* Na2ZnSnS4 in I-4: DD-r²SCANH with spin-orbit coupling DD-r2SCANH minimum direct gap minus fundamental gap 0.00 eV
* CsGaO2 in Fd-3m: r²SCAN, harmonic min. optical phonon freq. at Γ (DFT-r2SCAN, neg. if imag.) -138 1/cm, highest Γ-point phonon frequency without LO-TO splitting (r2SCAN) 901 1/cm, min. cell-doubling phonon freq. (r2SCAN, imaginary as negative) -138 1/cm, frequency of the leading phonon instability in r²SCAN (negative, 0 if no mode is unstable) -138 1/cm, max. phonon freq. (r2SCAN) 901 1/cm
* Sn₁₅HfO₃₂ in Fmmm: r²SCANh net magnetization 0.00 μB per atom
* CsAs₂Te₄ in P1, (011̄) slab: r²SCAN specific surface energy 0.12 J/m2
* GaSiO₃ in C2/c, (100) slab: r²SCAN+rVV10 semi-local DFT ionization potential (IP) 5.62 eV, semilocal EA 2.12 eV
* Bi₂CaTe₄ in R3̄m: r²SCAN+rVV10 ΔEf -0.72 eV atom⁻¹
* LuMg4Ga2 in Cmmm: r²SCAN net magnetization 0.00 μB per atom
* cubic perovskite MgTlF₃: r²SCAN+rVV10 shear modulus 45 GPa, elastic modulus (E) 114 GPa
* Hf₇ThO₁₆ in Fm3̄m: r²SCAN0 calculated bandgap 6.24 eV
* TlPdTb in P6̄2m: r²SCAN density 11.75 g cm⁻³, energy relative to competing phases -24 meV/atom, DOS(EF) 0.77 per eV per atom
* Al₁₃Fe₃ in R3c: r²SCAN, from the Fermi surface directionally averaged Drude plasma energy 1.94 eV
* AgNd₂Se in Cmcm: r²SCAN+rVV10 mean atomic volume 26.7 Å3/atom
* NbLa₇Rb₂₄Sb₁₆O₄₈ in Cm: r²SCAN mean atomic volume 21.2 Å3/atom
* RuO₃ in P6₃22, P interstitial defect (Pᵢ): r²SCAN binding energy Eb of one inserted P atom 8.01 eV, excess volume of the cell with one added P atom over the pristine cell 4.1 Å^3, P-induced change in net cell magnetic moment (one atom added) 0.29 μB
* Ag2ZnSnS4 in I-4: r²SCAN ΔEf -0.50 eV atom⁻¹
* In₂MgSe₄ in R3̄m, neutral Se vacancy (VSe), Se-rich: r²SCAN+rVV10 formation energy 1.60 eV